- 2-atom Pd cluster on a single sheet of h-BN, adsorption only, no surface reaction: r2SCAN+rVV10 (remark: this method missed its lab check) energy of the heaped or upright form less the flat-lying form 0.62 eV
- 3-atom Cu cluster on bare hexagonal La2O3(0001), adsorption only, no surface reaction: PBEsol (remark: the same calculation in r2SCAN+rVV10 missed its lab check) energy of the heaped or upright form less the flat-lying form 0.39 eV